First-principles data

Within r2SCAN, PbZnBP2O9 [P-1, #2] is found to have a shortest B–O bond length of 1.45 Å, a shortest P–O bond length of 1.52 Å, a shortest Zn–O bond length of 2.00 Å and a shortest Pb–O bond length of 2.52 Å.
Within r2SCAN, gold scandium sulfide (AuScS2) [P2/c, #13] is found to have a modulus of the sulfur nuclear quadrupole coupling e²Qq/h of 12.4 MHz and a highest nuclear quadrupole resonance frequency of sulfur of 6.21 MHz.